Calculated properties

Al2W3O12 (Pbcn) by r²SCAN+rVV10 => highest zone-center phonon frequency with LO-TO splitting 1065 cm⁻¹
tetragonal sodium thiophosphate by r²SCAN+D4 => highest zone-center phonon frequency with LO-TO splitting 564 cm⁻¹
antimony selenoiodide (Pnma, no. 62) by revPBE (remark: it relaxed far from the starting structure) => highest zone-center phonon frequency with LO-TO splitting 229 cm⁻¹
epsilon-iron monosilicide by DFT-r2SCAN (remark: the same as without the splitting, since it is a metal in r²SCAN) => highest zone-center phonon frequency with LO-TO splitting 457 cm⁻¹
magnesium oxide by r²SCAN+D4 => highest zone-center phonon frequency with LO-TO splitting 724 cm⁻¹, longitudinal-optical (LO) phonon frequency at the Brillouin zone center 724 cm⁻¹ [experiment: zone-centre LO phonon 743 cm⁻¹]
gallium arsenide by r²SCAN+rVV10 => highest zone-center phonon frequency with LO-TO splitting 290 cm⁻¹, longitudinal-optical (LO) phonon frequency at the Brillouin zone center 290 cm⁻¹ [experiment: zone-centre LO phonon 297 cm⁻¹ (zinc blende, infrared lattice spectra)]
pyrochlore neodymium zirconate by B3LYP => highest zone-center phonon frequency with LO-TO splitting 747 cm⁻¹
Ti2InC MAX phase by r²SCAN+D3 (remark: the same as without the splitting, since it is a metal in r²SCAN+D3) => highest zone-center phonon frequency with LO-TO splitting 644 cm⁻¹